LaSbO4 in C2/c by SevenNet-0+D3(BJ) (machine-learned potential) -> bulk modulus 126 GPa
Sn4Pd3 in R-3m, (10-11) surface plane, 11.0 Å thick film by r²SCAN -> density of states within about 0.2 eV of the Fermi level 0.409 states/eV per atom
Ni4Pd in C2/m, (100) surface plane, 3.6 Å thick film by PBEsol+SOC -> work function 4.93 eV
BiNaF6 in R-3, neutral sodium-site vacancy, 32-atom supercell by PBEsol (remark: doubtful: it relaxed to a cell whose proportions differ from the given one's by over 8%) -> net spin moment of the cell 1 μB, largest spin moment on one atom 0.101 μB
Au4K2AsPSe8 in P222 by PBEsol+D3 (remark: doubtful: it includes the strain energy of another functional's geometry) -> formation energy -0.16 eV per atom
BiTeCl in P63mc by PET-OMAD-S+D3(BJ) (machine-learned potential) -> volume 30.1 Å³ per atom
La2NiIn10 in I4/mmm, neutral La vacancy, 26-atom cell by PBEsol (remark: doubtful) -> density of states within about 0.4 eV of the Fermi level 0.340 states/eV per atom
VTiZr3N5 in Imm2, (010) surface plane, 8.9 Å thick film by r²SCAN (remark: not the ground state) -> density of states within about 0.2 eV of the Fermi level 0.308 states/eV per atom, largest spin moment on one atom 1.922 μB
Cu2CaSi in R-3m, (10-10) surface plane, 4.7 Å thick film by r²SCAN -> work function 3.02 eV
Bi4Sb2S2Te7, Cd substituting for Bi (site 2 of 4) in a sheet, 12.5% Cd by r2SCAN+D3(BJ)-ATM (remark: doubtful) -> work function 5.57 eV
AlZnRhIr in F-43m by optB88-vdW (remark: without LO-TO splitting) -> highest zone-center phonon frequency 290 cm⁻¹
ordered Mg0.5Hg0.5Se in Pmn21 by WC -> volume 26.9 Å³ per atom
Sb2SSe2 in R3m, sheet, 1 layer by HSE06+D3 -> mean distance to the nearest neighbour 2.764 Å, height between the outermost atoms 6.721 Å, lattice constant a 3.954 Å
low-temperature orthorhombic NiLa2O4, phosphorus at the oxygen position (next to 2 Ni), 6.25% P doping by PBEsol -> density of states within about 0.4 eV of the Fermi level 0.320 states/eV per atom, spin polarisation near the Fermi level -27.39 %, net spin moment of the cell 2.997 μB, largest spin moment on one atom 1.011 μB
ZrScP2 in P4/mmm, (110) surface plane, 10.5 Å thick film by LDA+SOC (remark: doubtful: it includes the strain energy of another functional's geometry) -> surface energy 0.98 J/m²
ZrCoSi2 in Immm, Nb substituting for Zr (14-fold site), 1 in 8 by HSE06 -> density of states within about 0.4 eV of the Fermi level 0.263 states/eV per atom